DFT-r2SCAN run on Mo₂Mn₄Zn₄GaAl₂B₂ (No. 65) finished: max. atomic moment = 3.74 Bohr magnetons, J_s = 0.00 T, magnitude of the spin polarization at the Fermi level = 0.00 %, energy advantage of parallel spin alignment over the best alternative arrangement = -30 meV per magnetic atom
r2SCAN+U run on Mg₅MnV₂O₈ (No. 6) finished: modulus of elasticity in shear = 116 GPa, modulus of elasticity in tension = 284 GPa
r2SCAN+rVV10 run on Nb₃InBi (No. 187) finished: net magnetization = 0.2 μB per atom
DFT-r2SCAN run on Al₂V₂O₇ (No. 2), nonmagnetic calculation finished: B_0 = 218 GPa
r2SCAN+rVV10 run on TaOI₂Br (No. 8) finished: B_0 = 25 GPa
r2SCAN+rVV10 run on ScCr₂As₂ (No. 164) finished: volume per atom = 17 Å3/atom
DFT-r2SCAN run on Mn3Fe4Pd (P4mm) finished: modulus of elasticity in shear = 53 GPa, modulus of elasticity in tension = 137 GPa
r2SCAN+rVV10 run on HfTiSe₃ (No. 12) finished: volume per atom = 22 Å3/atom
r2SCAN+U run on Cs₂NiFeO₄ (No. 2) finished: crystallographic density D_x = 5.03 g/cc, energy relative to the most stable decomposition products = 37 meV per atom
r2SCAN+U run on Mn₆W₂O₉ (No. 162) finished: volume per atom = 11 Å3/atom
r2SCAN+rVV10 run on Cu2MoTe5 (P-1) finished: crystallographic density D_x = 6.93 g/cc, energy relative to the most stable decomposition products = 37 meV per atom, cohesive energy (E_coh) = 3.46 eV atom⁻¹, DOS at E_F = 0.27 per eV per atom
r2SCAN+rVV10 run on LuVBi₂ (No. 63) finished: net magnetization = 0.0 μB per atom
DFT-r2SCAN run on Mn₂Fe₂Co (No. 160) finished: E_f = 0.0 eV atom⁻¹
r2SCAN+rVV10 run on BiGa₃O₆ (No. 15) finished: E_f = -1.9 eV atom⁻¹
r2SCAN+U+rVV10 run on CrVF₇ (No. 5) finished: volume per atom = 12 Å3/atom
DFT-r2SCAN run on Ti2MnFeRu4 (P4/mmm) finished: volume per atom = 14 Å3/atom
r2SCAN+U run on CuTi₂O₅ (No. 15) finished: modulus of elasticity in shear = 68 GPa, modulus of elasticity in tension = 180 GPa
r2SCAN+rVV10 run on Ru₃As₂ (No. 115) finished: net magnetization = 0.5 μB per atom
r2SCAN+rVV10 run on BeGa₂Te₂ (No. 52) finished: theoretical bandgap = 1.1 eV
DFT-r2SCAN run on Sr2CrRuO6 (R-3) finished: max. atomic moment = 2.16 Bohr magnetons, J_s = 0.00 T, energy advantage of parallel spin alignment over the best alternative arrangement = -282 meV per magnetic atom
DFT-r2SCAN run on FeOs₄Al₃ (No. 123) finished: max. atomic moment = 2.82 Bohr magnetons, J_s = 0.00 T, magnitude of the spin polarization at the Fermi level = 0.00 %, energy advantage of parallel spin alignment over the best alternative arrangement = -109 meV per magnetic atom
DFT-r2SCAN run on Zn₂InAsN₄ (No. 121) finished: crystallographic density D_x = 6.35 g/cc, energy relative to the most stable decomposition products = 5 meV per atom, cohesive energy (E_coh) = 3.53 eV atom⁻¹
DFT-r2SCAN run on Rb₂Se₂O₇ (No. 1) finished: crystallographic density D_x = 3.51 g/cc, energy relative to the most stable decomposition products = 19 meV per atom, cohesive energy (E_coh) = 3.59 eV atom⁻¹
r2SCAN+rVV10 run on Ti₂VMoTe₅ (No. 11) finished: max. atomic moment = 2.39 Bohr magnetons, J_s = 0.00 T, magnitude of the spin polarization at the Fermi level = 0.00 %, energy advantage of parallel spin alignment over the best alternative arrangement = -54 meV per magnetic atom
r2SCAN+U run on KFeO2 (Pna21), (210) surface finished: surface formation energy = 0.9 J/m^2
DFT-r2SCAN run on Au₂InSn₂Si₃ (No. 12) finished: E_f = -0.1 eV atom⁻¹
DFT-r2SCAN run on Au₂ScCrS₄ (No. 15) finished: E_f = -1.1 eV atom⁻¹
DFT-r2SCAN run on Ga₅C (No. 12) finished: E_f = 0.0 eV atom⁻¹
r2SCAN+rVV10 run on Sc2TiSnO6 (P-3) finished: crystallographic density D_x = 4.28 g/cc, energy relative to the most stable decomposition products = 30 meV per atom, cohesive energy (E_coh) = 6.62 eV atom⁻¹
DFT-r2SCAN run on Cs6CdTl6Sn6 (R-3) finished: crystallographic density D_x = 5.96 g/cc, cohesive energy (E_coh) = 2.18 eV atom⁻¹
r2SCAN+U run on RbAgFeF₆ (No. 119) finished: B_0 = 61 GPa
DFT-r2SCAN run on Cr₇Ge (No. 11) finished: volume per atom = 13 Å3/atom